Simulation summary

Within r²SCAN+U, MnGe2O6 (space group P42/mnm) is found to have a shear elastic modulus of 144 GPa and an elastic modulus of 363 GPa.
Within r²SCAN+rVV10, indium aluminum arsenide (InAl4As5) (space group I-4, No. 82) (temperature: 300) is found to have a highest principal lattice thermal conductivity (LTC) at 300 K from an r2SCAN phonon BTE calculation of 27.52 W m⁻¹ K⁻¹, an average lattice thermal conductivity κL at 300 K without isotope scattering (Boltzmann transport equation, r2SCAN) of 26.75 W m⁻¹ K⁻¹, a four-phonon scattering rate of heat-carrying phonons normalized to their total rate at 300 K (Boltzmann equation, r2SCAN functional) of 12.2 %, a phonon mean-free-path at a normalised accumulated thermal conductivity of 0.5 at 300 K (Peierls–Boltzmann equation, r²SCAN) of 444.4 nm, a r2SCAN phonon thermal conductivity in the a direction at 300 K from Boltzmann transport theory of 27.52 W m⁻¹ K⁻¹ and a lattice thermal conductivity along the b axis at 300 K (BTE, r2SCAN) of 27.52 W m⁻¹ K⁻¹.